DFT results

The (Vac_{Si} + F_{O}) complex in zircon (O4SiZr) (charge 0, spin 1/2, about Cs symmetry, nucleus: Zr with 8 O at 2.14 to 2.20 Å, 2.16 Å from the atom with the most spin) was studied in r2SCAN on HSE06 geometries, where its quadrupole interaction constant eQV_zz/h for zirconium-91 equals 1.60 MHz and its Voronoi spin population of the atom equals -0.020 electrons.
Within HSE06 on r2SCAN geometries, an In atom (bonded to 6 O; 3.90 Å from the defect) at an O vacancy holding one H (charge +1; as H on metal; the missing O was bonded to 1 In and 2 Zn; nearest metals Zn at 1.9 Å, Zn at 2.0 Å, In at 2.3 Å, Zn at 2.8 Å and Zn at 3.1 Å) in a-InGaZnO (In:Ga:Zn = 5:1:6) (remark: such values missed their lab check, which had only other elements; a learned potential made the glass; includes a lasting rearrangement of the glass) is found to have a C_Q(¹¹⁵In) of 109 MHz.